Ta3CN2 (P-62m), partner: Cu(111), face: (0 0 1) by r2SCAN meta-GGA -> r2SCAN work of adhesion to Cu(111) 4.02 J m-2, ratio of work of adhesion to work of cohesion for the interface with Cu(111) (DFT-r2SCAN) 1.28